Computed values

With r2SCAN meta-GGA, we obtain for the (010) surface of FrAgS in Cmcm (13.7 Å film) a CBM depth below vacuum of 1.89 eV. With DFT-LDA, we obtain for Ag$_{2}$Zn$_{2}$InGa in No. 6 (remark: doubtful: it includes the strain energy of another functional's geometry) a ΔE$_{mix}$ vs. P3m1 AgZnGa and P3m1 AgZnIn of 4.518 meV per atom. With HSE06 hybrid DFT, we obtain for Cd4Zn4Se7Te in Pm a calculated widest DOS gap near the Fermi level E$_{F}$ of 1.576 eV and a calculated HOMO-LUMO gap of 1.576 eV. With DFT-LDA, we obtain for C$_{\mathrm{i}}^{×}$ in Nb$_{4}$IrPd$_{3}$Si$_{4}$ in No. 6 (vs. pure elements, 24 atoms/cell) (remark: doubtful: it includes the strain energy of another functional's geometry) a defect formation enthalpy ΔH$_{f}$ of 1.68 eV. With DFT (PBEsol), we obtain for SnGeSi$_{2}$O$_{8}$ in No. 6 an average high-frequency dielectric constant of 4.002 and an orientationally averaged refractive index in the long-wavelength limit of 2.001. Calculations on the (0001) surface of Mn3Co in P63/mmc (3.9 Å film) with r2SCAN meta-GGA yield a surface energy of 2.97 J/m². Calculations on Pd$_{3}$Ni$_{5}$ in No. 65 with MACE-MPA-0 (machine-learned potential) yield a VRH shear modulus G of 76.79 GPa, a Young's modulus (Voigt–Reuss–Hill average) of 202.3 GPa, a highest Γ-point phonon frequency of the simulation cell of 235.6 1/cm, a Poisson's ratio (Voigt–Reuss–Hill average) of 0.317, an isotropic aggregate V$_{P}$ of 5.353 km/s and a S-wave velocity of the polycrystalline material of 2.770 km/s. Calculations on B$_{\mathrm{C}}$ in Ta$_{4}$GaAlC$_{2}$ in No. 187 (on 1 of 8 sublattice sites) with r2SCAN meta-GGA yield a substitutional energy of 0.13 eV. With SevenNet-0 (machine-learned potential), we obtain for MnIrCoAl in No. 216 a volume per atom of 13.0 Å^3/atom. With rev-vdW-DF2, we obtain for a 2D sheet of O2 Pb1 S2 Sr1 Zn2 in P3m1 (1 ML) a reciprocal of the direction-averaged inverse hole effective mass of 0.371 m₀. With vdW-DF, we obtain for Fe$_{\mathrm{W}}$ (site 1 of 2) in NbW$_{3}$Se$_{8}$ in No. 44 (on 1 of 6 sublattice sites) (remark: doubtful: it includes the strain energy of another functional's geometry) a substitutional energy of 0.75 eV. Measurements on undoped TiS3 (P21/m) find a band gap of 1.3 eV. Calculations on Cu$_{\mathrm{Ti}}$ in titanium trisulphide in No. 11 (on 1 of 8 sublattice sites) with optPBE-vdW (remark: doubtful: the moment doesn't fit the electron count, so bands are partly filled on this k-mesh) yield a calculated widest DOS gap near the Fermi level E$_{F}$ of 0.200 eV and a calculated HOMO-LUMO gap of 0.000 eV.